DFT results

[DFT (r2SCAN)] Ba3Hf2O7 (I4/mmm, no. 139): κL along a at 300 K (BTE, r2SCAN) = 5.10 W/m·K, component of the lattice thermal conductivity tensor along b at 300 K (DFT-r2SCAN, BTE) = 5.10 W/m·K, phonon thermal conductivity along the c axis at 300 K from r2SCAN Boltzmann transport calculations = 2.67 W/m·K, cutoff MFP giving half of the total lattice thermal conductivity at 300 K by the BTE with the r2SCAN meta-GGA = 18.0 nm, isotopically pure average lattice thermal conductivity at 300 K (r2SCAN, BTE) = 4.30 W/m·K, four-phonon scattering fraction for heat-carrying modes at 300 K from the Boltzmann transport equation with r2SCAN = 15.0 %
[hybrid DFT (HSE06)] ErAgO2 (R-3m, no. 166): atomic volume = 16.1 Å3/atom